Calculated properties

monoclinic O₄Y₂(111̄) slab in C2/m by the study of adsorption in HSE06 (starting from r2SCAN's structures) => ΔE_ads(OH) at the HSE06 level 1.54 eV
β-tetraphosphorus pentasulfide by r2SCAN+rVV10 => heat of formation -0.18 eV atom⁻¹ [measured: P4S5 (P21): formation enthalpy -72.8 kcal/mol (298 K)]
skutterudite cobalt triarsenide by r²SCAN => calculated smallest direct band-gap energy E_g,dir 0.18 eV [measured: band gap 0.18 eV (skutterudite, polycrystal, hot-pressed, thermal gap from resistivity)]
cubic Ag₃Pt(221) slab in Pm3̄m by r²SCAN => surface energy γ 1.23 J m-2